At the rev-vdW-DF2 level, AlCl2(ads) → AlCl(ads) + Cl(ads) on the Mo(110) surface (remark: this method puts whole depositions too far uphill) shows an energy change of the surface reaction, each species adsorbed on its own of -0.66 eV.

At the optB88-vdW//rev-vdW-DF2 level, the elementary step SiH3CH3* + * → CH3* + SiH3* on tetragonal MoSi2(112) with Si termination (remark: not checked against measurements) shows an energy change of the surface reaction, each species adsorbed on its own of -1.08 eV.

At the ωB97M-V//r2SCAN+rVV10 level, the reaction Ru(PhEt)(Et-chd) → Ru(PhEt)* + Et-chd (Ru(PhEt)(Et-chd) = (1-ethyl-1,4-cyclohexadiene)(ethylbenzene)ruthenium) on Si(100) (2×1) reconstructed surface with every dimer atom capped by one H (simulation cell cross-section 1.18 nm²) (remark: not checked against measurements; other bonds change too) shows a ΔE, separated reactants → separated products of -0.77 eV.

According to RPBE//rev-vdW-DF2, the reaction NH3* → NH2* + H* on Hf/N-terminated HfN(100) (remark: not checked against measurements; the program warned about an electronic state) has an energy change of the surface reaction, each species adsorbed on its own of -0.46 eV.

According to rev-vdW-DF2, the reaction CH3CNHCH2* → CH3CNHCH* + H* on Ru(10-15) (remark: not checked against measurements) has an energy change of the surface reaction, each species adsorbed on its own of -0.27 eV.

At the rev-vdW-DF2 level, the reaction Si2H6* → 2 SiH3* on Si-terminated NiSi2(111) precovered with 3.3 acac per nm² (1.54 nm² cell, acac: acetylacetonate) (remark: not checked against measurements) shows an energy change of the surface reaction, each species adsorbed on its own of -0.74 eV.

At the r2SCAN+rVV10//rev-vdW-DF2 level, the reaction chain-C6* → CCCCC* + C* on Si-terminated Mo3Si(110) (chain-C6: a chain of bare carbon atoms) (remark: not checked against measurements) shows an energy change of the surface reaction, each species adsorbed on its own of 0.50 eV.

At the RPBE//rev-vdW-DF2 level, the reaction CH3CHC(O)CHCCC* + O* → CH2CHC(O)CHCCC* + OH* on Ir(211) (remark: not checked against measurements) shows an energy change of the surface reaction, each species adsorbed on its own of -0.02 eV.

At the RPBE//rev-vdW-DF2 level, the reaction ring-C6* → chain-C6* on Ni-terminated δ-Ni2Si(100) (axes b < a < c) (chain-C6: a chain of bare carbon atoms, ring-C6: a ring of bare carbon atoms) (remark: not checked against measurements) shows an energy change of the surface reaction, each species adsorbed on its own of -1.88 eV.

At the optB88-vdW//rev-vdW-DF2 level, CH2CH(a) → C2H2(a) + H(a) on NiAl(110)-Al/Ni (remark: not checked against measurements) shows an energy change of the surface reaction, each species adsorbed on its own of -0.28 eV.

According to HSE06-D3(BJ)//r2SCAN+rVV10, the reaction SiH2CH3* → SiH(CH3)* + H* (decomposition of an adsorbed fragment; the group's H moves to a surface Si atom that is three or more bonds from its site, and its Si atom bonds to a surface Ge atom that is two bonds from its site) at the two atoms of one dimer (Si-SiH2CH3 and Si-H) on otherwise clean Si0.5Ge0.5(001)-(2×1) strained to the Si lattice constant (−2.0%) (periodic surface cell, 2.36 nm²) (remark: not checked against measurements; one random arrangement of the alloy) has a ΔEr to the product at the lowest-energy site found of -0.55 eV.

According to r2SCAN+rVV10//rev-vdW-DF2, the reaction CCO* → CO* + C* on Pt(111) (remark: not checked against measurements) has an energy change of the surface reaction, each species adsorbed on its own of -0.85 eV.

According to r2SCAN+rVV10//rev-vdW-DF2, the reaction Me-amd* → CH3NC(CH2)NCH3* + H* on Si-terminated CoSi2(111) (Me-amd: N,N'-dimethylacetamidinate) (remark: not checked against measurements) has an energy change of the surface reaction, each species adsorbed on its own of 0.18 eV.

At the RPBE//rev-vdW-DF2 level, the reaction CH2C* → CH2* + C* on Al/Ir-terminated IrAl(110) (remark: not checked against measurements) shows an energy change of the surface reaction, each species adsorbed on its own of 1.34 eV.

According to RPBE//rev-vdW-DF2, the reaction (Cp)* → cyclo[CCHCHCHCH]* + H* on Al-terminated Al3Ta(110) (remark: not checked against measurements) has an energy change of the surface reaction, each species adsorbed on its own of 0.92 eV.

At the rev-vdW-DF2 level, *SiI3OCH3 → *CH3O + *SiI3 on the Si-terminated (10-12) facet of TaSi2 (remark: not checked against measurements) shows an energy change of the surface reaction, each species adsorbed on its own of -1.29 eV.